{"formula": "In4AlAs3Sb2", "sg": "R3m", "case": "Te substituting for Sb (next to 4 In), 1 in 8", "xc": "r2SCAN+D3(BJ)", "substitutional energy [eV]": 0.0}